Q: What does HSE06 (on a learned potential's structures, which DFT didn't relax again where its forces were small, with any size correction from that potential's own relaxations, and in HSE06's lattice) give for Mn2Ti3O8 [C2/m] (remark: here with no correction for the supercell's size)?
A: The HSE06 diffusion barrier for interstitial copper along the most favourable path is 0.31 eV.

Task: estimate the DFT-r2SCAN result for IrMn3Ta2 [R-3m, rhombohedral].
Answer: mass per unit volume 13.48 g cm⁻³, energy above the lowest-energy combination of other phases 28 meV per atom, crystal binding energy relative to isolated atoms 5.75 eV/atom and electronic DOS g(EF) 0.83 per eV per atom